First-principles data

the breaking of the germanium-germanium bond in GeF₃-GeH₃ (a molecular model of germanium) by liquid water (microsolvated by 3 additional waters, in pure water, associative channel) was studied in ωB97M-V/SMD//B3LYP-D4 (remark: this method missed its lab check; no saddle was found, so a constrained structure stands in for it), where its electronic energy of the first transition state relative to the separated reactants (Ge-O forms) equals -18.1 kJ/mol. Pd adsorbed on free-standing monolayer 1T-HfS₂ was studied in HSE06 (remark: a hybrid suits the metal reservoir poorly; not checked against measurements), where its formation energy when neutral (from fcc Pd) equals 0.22 eV. Within rev-vdW-DF2, the reaction cyclo[CH(SiCl3)CHCHCHCH]* → (Cp)* + SiCl3* on Si-terminated IrSi(011) (axes b < a < c) is found to have a Si-C distance in the transition state (breaking bond) of 2.59 Å, a magnitude of the transition state's imaginary frequency (rigid slab) of 121 cm-1, a net Bader charge on the adsorbate in the transition state of -1.27 e and a zero-point correction to the forward barrier of -0.10 eV. A Zr dopant on a Zn site (Zr(Zn)) in B4 ZnO (most stable geometry for each charge state) was studied in DD-r2SCAN (remark: not checked against measurements), where its lowest principal value of the elastic dipole (positive if it expands the crystal) (charge +2, Fermi level at the valence band top) equals 7.9 eV, its middle principal value of the elastic dipole (positive if it expands the crystal) (charge +2, Fermi level at the valence band top) equals 14.2 eV and its highest principal value of the elastic dipole (positive if it expands the crystal) (charge +2, Fermi level at the valence band top) equals 14.2 eV. An F atom (bonded to Si of the surface) of reacted CF2 (split into CF (on Co and Si) and F (on Si)) on bare CoSi2(111), ending in a Si-Co-Si trilayer (coverage 0.91 per nm²) was studied in r2SCAN on r2SCAN+rVV10 geometries (remark: other products may be lower), where its Bader charge of F (ground state) equals -0.85 e, its Bader charge of F (with the core hole, counting its charge) equals -0.07 e and its adsorbate's gain of Bader electrons with the core hole (which overstates the charge transfer) equals 0.27. Within RPBE, Pd_Si-V_Si pair in Pd₂Si (space group P6̄2m) (remark: not checked against measurements; the crystal distorts easily, so it may depend on the cell) is found to have a binding energy (positive if they attract) (Si vacancy and Pd on Si's site) of 0.03 eV. Within RPBE//r2SCAN+rVV10, the reaction In (second layer) + Si (top layer) → In (top layer) + Si (second layer) (direct exchange between the top two layers; the two bonded atoms swap places directly, with no adatom or vacancy to help) on clean silicon (001) 2×1 surface under an equibiaxial in-plane strain of −1.5% (2.29 nm² surface cell) (remark: not checked against measurements; its electronic state is in doubt; the surface rearranged as it relaxed) is found to have a reverse barrier of 1.37 eV. Within RPBE, MoSi2 (space group I4/mmm) (C11b structure, in compression along [110], other stresses relaxed) (remark: past the first instability in r2SCAN) is found to have a true compressive stress (at 16% compressive strain) of 82.7 GPa, a true compressive stress (at 17.2% compressive strain) of 83.8 GPa, a true compressive stress (at 17.6% compressive strain) of 83.7 GPa, a true compressive stress (at 18% compressive strain) of 83.2 GPa, a true compressive stress (at 18.5% compressive strain) of 81.8 GPa and a true compressive stress (at 19% compressive strain) of 80.0 GPa. The reaction O-H* + PH2(tBu) → O-PH(tBu)* + H2 (PH2(tBu) = (tert-butyl)phosphine) on a-HfO₂ with a surface OH coverage of 6.7 per nm² (1.19 nm² supercell) was studied in ωB97M-V//r2SCAN+rVV10 (remark: not checked against measurements; one patch of a glass that a learned potential made; other bonds change too; the gaseous product is hardly bound there), where its reaction energy (from the separated reactants to the adsorbed products) equals 0.76 eV. Within ωB97M-V//ωB97X-D3(BJ), gaseous RuH2Cl⁺ (rearranged, cation of: chlorodihydridoruthenium) (remark: a ground state's spin is unsure) is found to have a ground-state spin multiplicity of 5. Within optB88-vdW//r2SCAN+rVV10, the reaction HfCp(NMe2)3 → C11H22HfN3* + H* (by C-H scission; HfCp(NMe2)3 = (cyclopentadienyl)tris(dimethylamido)hafnium) at a full inhibitor layer of pyridine (bound by pyridine → pyridine*; 2.5 per nm²) on clean ruthenium (0001) surface (1.57 nm² supercell) (remark: not checked against measurements; a product has no bond to the surface, and might desorb) is found to have a reaction energy (from the separated reactants to the adsorbed products) of -0.07 eV. Within r2SCAN, a Zn atom (with a share of the trapped electrons; neighbours O at 1.96, 2.01 and 2.21 Å; nearest metal Ga at 2.38 Å; 1.82 Å from the defect) at an O vacancy holding one H (charge -1; as H on metal; the missing O was bonded to 2 Ga and 2 Zn; nearest metals Ga at 1.3 Å, Zn at 1.8 Å, Zn at 2.1 Å, Zn at 3.2 Å and Zn at 3.4 Å) in amorphous gallium zinc oxide with an atomic Ga:Zn ratio of 1:1 (remark: such values missed their lab check; a learned potential made the glass; metals trap two of the electrons, and in HSE06 such forms are almost never as stable as charge +1) is found to have a quadrupole coupling C_Q of ⁶⁷Zn of 20.8 MHz and a field-gradient asymmetry η of 0.71. the elementary step Mo(CH₂CCH₂)* + * → Mo* + CH₂CCH₂* on Mo(321) was studied in RPBE//rev-vdW-DF2, where its activation barrier from the adsorbed reactant equals 0.68 eV. The reaction SiCl2(g) + H* → SiHCl2* (insertion in a surface bond) at a surface Si atom on H-covered Si(110) (1.25 nm² cell) was studied in HSE06-D3(BJ)//r2SCAN+rVV10 (remark: not checked against measurements), where its activation barrier (from the adsorbed state) equals 0.61 eV, its transition-state energy (relative to the separated reactants) equals -0.05 eV, its reverse barrier equals 2.00 eV and its overall barrier (largest rise from any state to a later one) equals 0.61 eV. Cu at the fcc Al Σ5 (210)[001] symmetric tilt GB (minimum-energy interstitial configuration, one solute per 0.89 nm²) was studied in r2SCAN (remark: this method missed its lab check), where its segregation energy from a substitutional site in bulk Al (negative if bound) equals -0.57 eV. polar orthorhombic (Pca21) HfO2 with uncompensated vacancies on 1.56% of the O sites ((001) film at 0% biaxial strain, Hf32O63 cell) was studied in r2SCAN+rVV10, where its density equals 10.559 g/cm³ and its effective polar phonon frequency equals 314 cm-1.